[PET-OMAD-S (machine-learned potential)] In8P3As4Sb (Pm): GH = 25.36 GPa, Young's modulus (Voigt–Reuss–Hill average) = 65.84 GPa, Hill-averaged Poisson ratio = 0.298, hardness (Vickers, empirical estimate) = 3.829 GPa, speed of sound (longitudinal, polycrystalline) = 4.065 km/s, S-wave velocity of the polycrystalline material = 2.180 km/s
[DFT (PBEsol)] Li2CdGeS2Se2 (C2, monoclinic): GH = 15.84 GPa, Young's modulus (Voigt–Reuss–Hill average) = 42.02 GPa, Hill-averaged Poisson ratio = 0.326, speed of sound (longitudinal, polycrystalline) = 3.956 km/s, S-wave velocity of the polycrystalline material = 2.010 km/s
[MACE-MPA-0 (machine-learned potential)] In2Ga3P3TeSe2 (Pmm2, orthorhombic): GH = 23.67 GPa, Young's modulus (Voigt–Reuss–Hill average) = 60.91 GPa, maximum zone-centre phonon frequency ω_max of the modelled cell = 340.3 cm^-1, ΔE_mix vs. Pmm2 In2Ga3P3Se3 and Pmm2 In2Ga3P3Te3 = -11.41 meV/atom, Hill-averaged Poisson ratio = 0.287, speed of sound (longitudinal, polycrystalline) = 4.077 km/s
[DFT (PBEsol)] RhAsSe (P213): GH = 89.37 GPa, Young's modulus (Voigt–Reuss–Hill average) = 224.3 GPa, C11 = 311.6 GPa, C12 = 72.92 GPa, C44 = 73.54 GPa
[PET-OMAD-S (machine-learned potential)] Ca2AuSn (P4/mmm, tetragonal): GH = 22.79 GPa, Young's modulus (Voigt–Reuss–Hill average) = 58.78 GPa, C11 = 63.94 GPa, C12 = 37.18 GPa, C13 = 35.98 GPa, C33 = 74.16 GPa
[DFT (PBEsol)] RbAgSe (P6_3/mmc, hexagonal): GH = 17.48 GPa, Young's modulus (Voigt–Reuss–Hill average) = 44.38 GPa, C11 = 80.41 GPa, C12 = 39.34 GPa, C13 = 13.17 GPa, C33 = 34.63 GPa
[PET-MAD-S 1.6 (machine-learned potential)] FrTl2NbSeS3 (Cm, monoclinic): GH = 6.29 GPa, Young's modulus (Voigt–Reuss–Hill average) = 16.18 GPa, maximum zone-centre phonon frequency ω_max of the modelled cell = 423.4 cm^-1, ΔE_mix vs. I-42m FrTl2NbS4 and I-42m FrTl2NbSe4 = -13.98 meV/atom, Hill-averaged Poisson ratio = 0.287, speed of sound (longitudinal, polycrystalline) = 1.958 km/s
[PET-OMAD-S (machine-learned potential)] AlNbO4 (aluminum niobate) (F-43m, cubic): GH = 19.04 GPa, Young's modulus (Voigt–Reuss–Hill average) = 53.52 GPa, C11 = 110.0 GPa, C12 = 86.20 GPa, C44 = 26.08 GPa, Hill-averaged Poisson ratio = 0.405
[MACE-MPA-0 (machine-learned potential)] Y4Al2O (I4/mmm, tetragonal): GH = 29.17 GPa, Young's modulus (Voigt–Reuss–Hill average) = 75.81 GPa, C11 = 125.3 GPa, C12 = 52.35 GPa, C13 = 36.25 GPa, C33 = 83.66 GPa
[PET-OMAD-S (machine-learned potential)] Sc2InN3 (Immm): GH = 118.7 GPa, Young's modulus (Voigt–Reuss–Hill average) = 294.5 GPa, Hill-averaged Poisson ratio = 0.241, speed of sound (longitudinal, polycrystalline) = 7.689 km/s, S-wave velocity of the polycrystalline material = 4.493 km/s, θD from elastic constants = 655.0 K
[PET-MAD-S 1.6 (machine-learned potential)] K4SeS5 (Cm): GH = 11.45 GPa, Young's modulus (Voigt–Reuss–Hill average) = 28.65 GPa, Hill-averaged Poisson ratio = 0.252, speed of sound (longitudinal, polycrystalline) = 3.813 km/s, S-wave velocity of the polycrystalline material = 2.196 km/s, θD from elastic constants = 240.0 K
[PET-MAD-S 1.6 (machine-learned potential)] Sn5C4Ge (I-4m2): GH = 53.16 GPa, Young's modulus (Voigt–Reuss–Hill average) = 137.3 GPa, C11 = 193.6 GPa, C12 = 47.89 GPa, C13 = 84.61 GPa, C33 = 163.5 GPa
[PET-OMat-S (machine-learned potential)] Ba2Ca2InGa3Al4 (I4mm): GH = 19.35 GPa, Young's modulus (Voigt–Reuss–Hill average) = 47.54 GPa, C11 = 68.62 GPa, C12 = 10.00 GPa, C13 = 19.45 GPa, C33 = 35.60 GPa
[DFT (PBEsol)] SrGa2Se2Te2 (Cccm, orthorhombic): GH = 17.72 GPa, Young's modulus (Voigt–Reuss–Hill average) = 44.42 GPa, Hill-averaged Poisson ratio = 0.253, speed of sound (longitudinal, polycrystalline) = 3.216 km/s, S-wave velocity of the polycrystalline material = 1.849 km/s
[MACE-MPA-0 (machine-learned potential)] Ca3Zn (P-6m2): GH = 7.08 GPa, Young's modulus (Voigt–Reuss–Hill average) = 18.94 GPa, C11 = 26.70 GPa, C12 = 18.85 GPa, C13 = 11.84 GPa, C33 = 37.23 GPa
[MACE-MPA-0+D3(BJ) (machine-learned potential)] ZnSiO3 (zinc metasilicate) (Amm2, orthorhombic): GH = 44.58 GPa, Young's modulus (Voigt–Reuss–Hill average) = 117.0 GPa, Hill-averaged Poisson ratio = 0.312, speed of sound (longitudinal, polycrystalline) = 6.775 km/s, S-wave velocity of the polycrystalline material = 3.542 km/s, θD from elastic constants = 498.9 K
[PET-MAD-S 1.6 (machine-learned potential)] Sc3Zn4Si2 (P-62m, hexagonal): GH = 66.04 GPa, Young's modulus (Voigt–Reuss–Hill average) = 160.4 GPa, C11 = 163.1 GPa, C12 = 44.98 GPa, C13 = 62.71 GPa, C33 = 178.3 GPa
[EAM (force field)] Ta3Mo5 (Fmmm, orthorhombic): GH = 100.7 GPa, Young's modulus (Voigt–Reuss–Hill average) = 265.5 GPa, Hill-averaged Poisson ratio = 0.318, speed of sound (longitudinal, polycrystalline) = 5.390 km/s, S-wave velocity of the polycrystalline material = 2.786 km/s, θD from elastic constants = 365.8 K
[EAM (force field)] ZrPd6Pt2 (Immm, orthorhombic): GH = 38.01 GPa, Young's modulus (Voigt–Reuss–Hill average) = 107.2 GPa, maximum zone-centre phonon frequency ω_max of the modelled cell = 216.2 cm^-1, ΔE_mix vs. I4/mmm ZrPt8 and I4/mmm ZrPd8 = 10.68 meV/atom, Hill-averaged Poisson ratio = 0.410, speed of sound (longitudinal, polycrystalline) = 4.355 km/s
[DFT (LDA)] In2GaAlSb4 (Amm2, orthorhombic): GH = 26.33 GPa, Young's modulus (Voigt–Reuss–Hill average) = 67.26 GPa, Hill-averaged Poisson ratio = 0.277, hardness (Vickers, empirical estimate) = 3.975 GPa, speed of sound (longitudinal, polycrystalline) = 3.950 km/s, S-wave velocity of the polycrystalline material = 2.192 km/s
[SevenNet-0 (machine-learned potential)] La2Al3Si (Pmm2): GH = 24.03 GPa, Young's modulus (Voigt–Reuss–Hill average) = 64.07 GPa, Hill-averaged Poisson ratio = 0.333, speed of sound (longitudinal, polycrystalline) = 4.643 km/s, S-wave velocity of the polycrystalline material = 2.323 km/s, θD from elastic constants = 268.8 K
[B3LYP+SOC] Mg2Hg2TeSe3 (Fmm2, orthorhombic): GH = 16.66 GPa, Young's modulus (Voigt–Reuss–Hill average) = 44.06 GPa, maximum zone-centre phonon frequency ω_max of the modelled cell = 263.7 cm^-1, ΔE_mix vs. P-4m2 MgHgTe2 and P-4m2 MgHgSe2 = 8.194 meV/atom, Hill-averaged Poisson ratio = 0.323, speed of sound (longitudinal, polycrystalline) = 3.392 km/s
[PET-OMAD-S (machine-learned potential)] Ba2AuBi (Fm-3m): GH = 14.85 GPa, Young's modulus (Voigt–Reuss–Hill average) = 38.66 GPa, C11 = 61.77 GPa, C12 = 17.89 GPa, C44 = 11.38 GPa, Hill-averaged Poisson ratio = 0.302
[GFN1-xTB (tight binding)] InGaAlP3 (P3m1, trigonal): GH = 32.58 GPa, Young's modulus (Voigt–Reuss–Hill average) = 84.73 GPa, C11 = 117.3 GPa, C12 = 49.07 GPa, C13 = 42.34 GPa, C33 = 135.2 GPa
[DFT (r2SCAN)] KSbO2 (C2/c): GH = 18.81 GPa, Young's modulus (Voigt–Reuss–Hill average) = 47.10 GPa, Hill-averaged Poisson ratio = 0.252, speed of sound (longitudinal, polycrystalline) = 3.650 km/s, S-wave velocity of the polycrystalline material = 2.101 km/s
[MACE-MPA-0 (machine-learned potential)] K2CsNbO4 (I-4, tetragonal): GH = 8.02 GPa, Young's modulus (Voigt–Reuss–Hill average) = 22.03 GPa, C11 = 39.91 GPa, C12 = 20.18 GPa, C13 = 24.66 GPa, C33 = 42.40 GPa
[MACE-MPA-0 (machine-learned potential)] LaAgOSe (P4/nmm, tetragonal): GH = 31.50 GPa, Young's modulus (Voigt–Reuss–Hill average) = 81.92 GPa, C11 = 134.5 GPa, C12 = 49.76 GPa, C13 = 46.90 GPa, C33 = 80.26 GPa
[SevenNet-l3i5 (machine-learned potential)] La3YO (Pm-3m, cubic): GH = 15.41 GPa, Young's modulus (Voigt–Reuss–Hill average) = 42.20 GPa, C11 = 80.28 GPa, C12 = 40.46 GPa, C44 = 12.97 GPa, Hill-averaged Poisson ratio = 0.369
[DFT (PBEsol)] chalcopyrite BeSiAs2: GH = 58.25 GPa, Young's modulus (Voigt–Reuss–Hill average) = 141.3 GPa, C11 = 138.6 GPa, C12 = 53.55 GPa, C13 = 53.46 GPa, C33 = 141.0 GPa
[PET-MAD-S 1.6 (machine-learned potential)] Sc2InAlN4 (C2/m, monoclinic): GH = 138.0 GPa, Young's modulus (Voigt–Reuss–Hill average) = 339.2 GPa, Hill-averaged Poisson ratio = 0.229, speed of sound (longitudinal, polycrystalline) = 8.454 km/s, S-wave velocity of the polycrystalline material = 5.011 km/s, θD from elastic constants = 745.9 K
[DFT (PBEsol)] AgAlGeSe3S (P1, triclinic): GH = 19.87 GPa, Young's modulus (Voigt–Reuss–Hill average) = 50.61 GPa, maximum zone-centre phonon frequency ω_max of the modelled cell = 405.6 cm^-1, ΔE_mix vs. I-4 AgAlGeSe4 and I-4 AgAlGeS4 = 2.444 meV/atom, Hill-averaged Poisson ratio = 0.274, speed of sound (longitudinal, polycrystalline) = 3.649 km/s
[PET-OMAD-S (machine-learned potential)] ScIr2In (Fm-3m, cubic): GH = 84.02 GPa, Young's modulus (Voigt–Reuss–Hill average) = 219.2 GPa, C11 = 256.8 GPa, C12 = 151.4 GPa, C44 = 114.9 GPa, Hill-averaged Poisson ratio = 0.304